DFT results

We ran DD-PBE0 on HSE06 geometries on a defect pair of N at the O position and Y at the Ge position in hexagonal germanium dioxide (charge 0, spin 1, about C1 symmetry, nucleus: Ge with 3 O at 1.74 Å and 1 N at 1.87 Å, 1.87 Å from the atom with the most spin) (remark: the isotropic part lacks core polarization) and found that its ⁷³Ge isotropic HF parameter a is 22.1 MHz and its ⁷³Ge dipolar hyperfine constant T (A∥ = a_iso + 2T) is 0.66 MHz.

When a defect pair of Sn at the Ge position and the H interstitial in zinc-blende SiGe in F-43m, No. 216 (an ordered alloy, charge 0, spin 1/2, about C3v symmetry, nucleus: Ge with 4 Si at 2.40 Å, 4.04 Å from the atom with the most spin, mean of 3 alike) is calculated with r2SCAN on HSE06 geometries (remark: this charge is never the stable one; sensitive to the k-mesh; rough, as it's sensitive to the k-mesh; the isotropic part lacks core polarization), the ⁷³Ge isotropic HF parameter a is -4.02 MHz and the ⁷³Ge dipolar hyperfine constant T (A∥ = a_iso + 2T) is -1.52 MHz.

When a defect pair of a substitutional B dopant and a substitutional S dopant in germanium-I (at the measured lattice, charge 0, spin 1/2, about Cs symmetry, nucleus: Ge with 4 Ge at 2.45 Å, 6.12 Å from the atom with the most spin, mean of 2 alike) is calculated with PBEsol on HSE06 geometries (remark: the isotropic part lacks core polarization), the ⁷³Ge isotropic HF parameter a is -10.5 MHz and the ⁷³Ge dipolar hyperfine constant T (A∥ = a_iso + 2T) is -0.81 MHz.

When a defect pair of Ge at the Zr position and Nb at the Zr position in monoclinic zirconia (charge 0, spin 1/2, about C1 symmetry, nucleus: Ge with 3 O at 1.84 to 1.86 Å, part of the defect and with the most spin) is calculated with r2SCAN on HSE06 geometries (remark: this charge is never the stable one; the isotropic part lacks core polarization), the ⁷³Ge isotropic HF parameter a is -1010 MHz and the ⁷³Ge dipolar hyperfine constant T (A∥ = a_iso + 2T) is -15.2 MHz.